DFT results

AsGe2P3Zn2 in No. 5 by r2SCAN meta-GGA -> lattice thermal conductivity along the most conductive direction at 300 K (BTE, r2SCAN) 30.83 W/(m K)